| crystal | case | functional | distance from Ti to its nearest bonded O neighbour [Å] | longest Ti–O bond [Å] |
|---|---|---|---|---|
| bare anatase TiO2(101) | surface Ti atom (bonded to 6 O; 1.4 Å below the surface's top heavy atom; one of 6 alike) | r2SCAN+rVV10 | 1.84 | 2.09 |